Simulation summary

formula; space group; system; method; remark; result
Pd2In; Pnma; -; GGA-PBEsol; not checked against measurements; "total Fermi surface area, summed over both spins 23.8 Å⁻²; ⟨v_F⟩ 6.71 ×10⁵ m/s; density of states at the Fermi level 0.438 states/(eV atom)"
the aqueous cleavage of the Si-N bond of Si(NH2)2(OH)-NHSiH3 (a cluster model of silicon nitride) by HF; -; 6 further explicit waters, etchant at 1 mol/L, associative path; r2SCAN-D4/SMD//B3LYP-D4; this method missed its lab check; "ΔG of the seventh saddle point relative to separated reactants, breaking of the Si-N bond, 25 °C -35.1 kJ/mol; G(product complex) − G(separated reactants) at 25 °C -70.8 kJ/mol"
surface reaction MoBr₄* + SiI₃* → MoBr₃* + SiBrI₃* on the Si-terminated (101̄1) surface of hexagonal MoSi₂; -; -; optB88-vdW//rev-vdW-DF2; "this method puts whole depositions too far uphill; the surface itself rearranges; an adsorbate has partly split"; reaction energy at infinite separation of the adsorbed species 0.76 eV
sapphire (aluminum oxide); -; Cu replacing Al (Cu_Al), uncharged, 2 unpaired e⁻; r2SCAN + T-matrix; "not checked against measurements; leaves out scattering by the defect's spin or reorientation"; lowest resonance frequency of phonon scattering from scattering phase shifts, sharp and broad resonances alike 9.1 THz